At the PBEsol level, Ti3Sb (Pm-3n) shows a near-Fermi-level density of states (DOS, window half-width ≈ 0.2 eV) of 1.638 states/eV per atom.